Calculated properties

Calculations on In2AlGaAs2Sb2 (Pm) (under biaxial strain of +1.5% in the (001) plane) with PET-OMAD-S (machine-learned potential) yield a volume of 28.9 Å³/atom.

Calculations on Hf2RuCu (Fm-3m) (+1.6% uniaxial deformation along [110]) with DFT-r2SCAN yield a density of states within about 0.2 eV of the Fermi level of 0.667 states/eV per atom, a mean Fermi velocity of 3.840 10⁵ m/s, an energy relative to the unstrained cell of 1.790 meV/atom and a uniaxial stress, positive in tension of 2.166 GPa.

With DD-r2SCANH, we obtain for InGa2AlP4 (Cm) a calculated smallest direct gap of 2.597 eV.

With r2SCAN+D3(BJ), we obtain for Hg2Cd2Se2TeS (P1) a hole mass (harmonic mean over directions) of 0.098 m_e.

Calculations on CaGa2SiP2N2 (Fmm2) with DFT-PBEsol yield an elastic Debye temperature of 482.8 K.

With DFT-PBEsol, we obtain for InGa4N2As3 (R3m) (at a pressure of 3 GPa) a volume of 18.2 Å³/atom.

With DFT-HSE06, we obtain for FrRuF6 (R-3m) a lattice constant a of 8.235 Å, a lattice constant c of 8.343 Å, a density of 4.454 g/cm³ and a mean distance to the nearest neighbour of 2.031 Å.

Calculations on AuSbSe2 (R-3m) (same cell size and shape as InSbSe2) with DFT-r2SCAN yield a mean distance to the nearest neighbour of 3.005 Å and a mean distance from the Au site to its 6 nearest neighbours of 3.001 Å.

Calculations on TiNbSe4 (P2/m) with optB88-vdW yield a lowest optical phonon at the zone centre (negative if imaginary) of 100.5 cm⁻¹.

With DFT-r2SCAN, we obtain for Cd2SiS4 (I-42m) ([100] axis strained by +3%, remaining dimensions unchanged) a mean distance to the nearest neighbour of 2.257 Å, a shortest distance from Si to its first shell of neighbours of 2.134 Å and a longest distance from Si to its first shell of neighbours of 2.134 Å.

Calculations on InGa2P2As (I-4m2) with BEEF-vdW yield a mean electron effective mass of 0.04 m_e.

Calculations on Ca2Mg3Au (R-3m) with DFT-r2SCAN yield a resistivity from phonons at 300 K (in the basal plane) of 14.73 μΩ cm, a resistivity from phonons at 300 K (along c) of 13.15 μΩ cm, an electron-phonon coupling constant λ of 0.354 and an electrons' mean free path at 300 K of 9.800 nm.